With DFT-LDA, we obtain for a trigonal SrCsSbBr6(11-20) slab (P312) (11.4 Å film) (remark: doubtful: the cells may differ in a second way, such as a distortion that only some of them made, so their differences needn't come from the stated change) a theoretical minimum direct energy gap of 2.242 eV.